{"compound": "PdPtSTe", "space_group": "R3m", "method": "DFT (LDA)", "remark": "doubtful: it includes the strain energy of another functional's geometry", "formation energy from the elements [eV per atom]": -0.31}